DFT results

[r2SCAN+rVV10] SnGeTe3 (P-31m), sheet, 3 layers: cleaving energy = 0.34 J m⁻²
[HSE12s] Ti2Co, (001) slab, about 10 Å thick ({100} on the underlying cubic axes), with V for the outermost Ti: density of electronic states g(E) within roughly 0.2 eV on either side of the Fermi level = 0.426 states/eV per atom, DOS spin polarization near EF = 56.39 %, largest atomic spin magnetic moment = 1.798 μ_B
[DFT-PBEsol] Y6Ge3Se2Te (C2/m): density of electronic states g(E) within roughly 0.4 eV on either side of the Fermi level = 0.270 states/eV per atom
[vdW-DF3-opt1] Pt2Te3 (C2/m), Ge_Pt (next to 3 Pt and 3 Te), 1 in 12: density of electronic states g(E) within roughly 0.4 eV on either side of the Fermi level = 0.398 states/eV per atom
[DFT (LDA)] In2Te (P-3m1), (0001) surface, 5.5 Å film: ionization energy = 4.80 eV
[r2SCAN+D3(BJ)] ZrW2MoSe5S3 (Pm): average distance between S and its 3 nearest neighbours = 2.438 Å, average distance between Se and its 3 nearest neighbours = 2.577 Å
[DFT-PBEsol] UPTe (I4/mmm): density of electronic states g(E) within roughly 0.4 eV on either side of the Fermi level = 2.010 states/eV per atom, DOS spin polarization near EF = 62.59 %, largest atomic spin magnetic moment = 1.319 μ_B; vs experiment: ordered moment = 1.4 μB (UGeTe type, for U)
[DFT-PBEsol] Ti2CrZn (P4/mmm): bulk modulus = 143 GPa
[DFT-r2SCAN] SrCu2In5 (C2/m): formation energy per atom = -0.26 eV per atom
[HSE12] LaNiAs2 (P4/nmm), (100) surface, 9.9 Å film: density of electronic states g(E) within roughly 0.2 eV on either side of the Fermi level = 0.341 states/eV per atom
[AM05] MoN (P3m1), Cd_Mo, 1 in 18 (remark: doubtful: it includes the strain energy of another functional's geometry): energy of substitution = 2.50 eV
[DFT-r2SCAN] Mg3Ir2CdSi2 (Cm): average volume per atom = 16.8 Å^3/atom